First-principles data

1. C18H8N4O2 (C2/m), at 4 GPa: HSE06+D3(BJ) minimum optical phonon frequency ω<sub>min</sub> at the Γ point (imaginary modes negative) 65.60 cm^-1
2. Gd2Ni2In (P4/mbm): HSEsol magnetic moment 2.85 μB per atom
3. rhombohedral MgLa<sub>2</sub>CrO<sub>6</sub> (#148), +1.6% biaxial strain in the (0001) plane: LDA magnetic moment 0.20 μB per atom
4. monoclinic PdSiSe<sub>3</sub> (#12): GW (G0W0 from r2SCAN) theoretical minimum direct energy gap 2.286 eV
5. monoclinic Hf<sub>3</sub>SSe<sub>3</sub>Te<sub>2</sub> (#8): LDA D(E) averaged from about 0.2 eV below to about 0.2 eV above E<sub>F</sub> 0.096 states/eV per atom
6. ramsdellite titania, +3% uniaxial strain along [010], other dimensions held: GFN1-xTB (tight binding) m<sub>h</sub>* (harmonic average over directions) 1.241 mₑ, energy relative to the unstrained structure 7.372 meV atom⁻¹, uniaxial stress σ (positive in tension) 7.728 GPa [experiment: unstrained TiO2 (anatase, I41/amd): hole mass 0.8 m_e (298 K)]
7. cubic krypton (#225), at 2 GPa: MS1 conduction-band effective mass 0.43 mₑ [experiment: Kr (solid, Fm-3m) at ambient pressure: electron mass 0.5 m_e (from Wannier series of methyl iodide impurity, impurity absorption spectra)]
8. cubic Cs<sub>2</sub>KNiF<sub>6</sub> (#225): TPSS D(E) averaged from about 0.2 eV below to about 0.2 eV above E<sub>F</sub> 0.538 states/eV per atom, spin polarisation of the electronic states near the Fermi level 100 %, maximum local spin moment 0.834 μB